Computed values

- cubic CoSi (space group P213), Pd(Si) defect: PBEsol + defect scattering theory (remark: not checked against measurements; only the initial slope, as a whole at.% may add far less; may not be converged with the cell's size; it's magnetic in only some functionals) residual resistivity per atomic percent in the dilute limit 585 μΩ cm per at.%